First-principles data

PBEsol on HSE06 geometries gives Hf on La's site next to Hf on La's site in hexagonal La2O3 (P-3m1) (charge +1, spin 1/2, about C1 symmetry, nucleus: La with 7 O at 2.40 to 2.85 Å, 5.08 Å from the atom with the most spin) (remark: this charge is never the stable one; the isotropic part lacks core polarization) an A_iso(¹³⁹La) of -5.25 MHz and a b(¹³⁹La) (A∥ = a_iso + 2b) of 3.53 MHz. HSE06 gives the lanthanum-lanthanum pair (La_Hf–La_Hf) in monoclinic HfO2 (charge -1, spin 1/2, about C1 symmetry, nucleus: La with 7 O at 2.20 to 2.54 Å, part of the defect, 2.54 Å from the atom with the most spin) (remark: this charge is never the stable one; the isotropic part lacks core polarization) an A_iso(¹³⁹La) of 23.4 MHz and a b(¹³⁹La) (A∥ = a_iso + 2b) of 14.4 MHz.